DFT results

Ga2Al3As4Sb in R3m by DFT (PBEsol) → lowest zone-centre optic mode frequency (negative when imaginary) 39.43 cm⁻¹